Computed values

r2SCAN+rVV10 gives Nd2TeS2 in P-3m1 a nearest-neighbour bond length d(Nd–S) of 2.78 Å and a nearest-neighbour bond length d(Nd–Te) of 3.38 Å.
DFT-r2SCAN predicts that ZnNbO3F in C2/m (evaluated at temperature T = 600 K) has a 50% thermal conductivity accumulation frequency at 100 nm grain size of 79 cm⁻¹ and a 90% thermal conductivity accumulation frequency at 100 nm grain size of 569 cm⁻¹.